ordered Ge₀.₅Sn₀.₅O₂ in P6̄m2 was studied in GGA-PBEsol, where its ρ equals 2.843 g/cm^3, its avg. NN distance r_NN equals 1.781 Å, its unit-cell edge length a equals 5.953 Å, its unit cell dimension c equals 9.718 Å and its Sn-site bond length averaged over the 4 nearest neighbours equals 1.905 Å.
In the lab, unstrained AlP (zincblende, F-43m) shows a density of 2.42 g/cm³ (298 K). Within GGA-PBEsol, zinc-blende aluminium phosphide in F4̄3m (+3% uniaxial strain along [001]) is found to have a ρ of 2.332 g/cm^3, an avg. NN distance r_NN of 2.376 Å, a shortest P–neighbor distance in the first coordination shell of 2.376 Å, a longest center-to-vertex distance in the P coordination polyhedron of 2.376 Å and a mean lateral strain ε_lat of -0.978 %.
Within rev-vdW-DF2, Ge4SSe3 in Cm is found to have a ρ of 5.100 g/cm^3, an avg. NN distance r_NN of 2.523 Å, a unit-cell edge length a of 8.695 Å, a b-axis length of 7.693 Å, a unit cell dimension c of 11.72 Å and a ∠(a, c) of the conventional cell of 111.7 deg.
Within rev-vdW-DF2, WVS4 in P-6m2 is found to have a ρ of 5.736 g/cm^3, an avg. NN distance r_NN of 2.383 Å, a unit-cell edge length a of 3.166 Å, a unit cell dimension c of 12.11 Å and a V-site bond length averaged over the 6 nearest neighbours of 2.353 Å.
HgPt₂Te₃ in P3̄m1 was studied in r²SCAN, where its ρ equals 10.59 g/cm^3, its avg. NN distance r_NN equals 2.682 Å, its unit-cell edge length a equals 7.949 Å, its unit cell dimension c equals 5.578 Å and its Te-site bond length averaged over the 3 nearest neighbours equals 2.660 Å.
As measured, SiO2 (α-tridymite) has a density of 2.27 g/cm³ (298 K). Within GGA-PBEsol, fluorite-type silicon dioxide in Fm3̄m is found to have a ρ of 4.214 g/cm^3, an avg. NN distance r_NN of 1.974 Å, a unit-cell edge length a of 4.558 Å and a shortest Si–X distance (X any atom) of 1.974 Å.
Experiment gives ZrAl3 (tetragonal, I4/mmm) a density of 4.1 g/cm³. D022 zirconium trialuminide was studied in GGA-PBE, where its ρ equals 4.041 g/cm^3, its avg. NN distance r_NN equals 2.801 Å, its unit-cell edge length a equals 3.961 Å, its unit cell dimension c equals 9.020 Å and its Al-site bond length averaged over the 12 nearest neighbours equals 2.934 Å.
Within GGA-PBE, zinc silicon nitride in P2₁/c is found to have a ρ of 4.522 g/cm^3, an avg. NN distance r_NN of 1.814 Å, a unit-cell edge length a of 5.372 Å, a b-axis length of 6.270 Å, a unit cell dimension c of 5.303 Å and a ∠(a, c) of the conventional cell of 92.52 deg.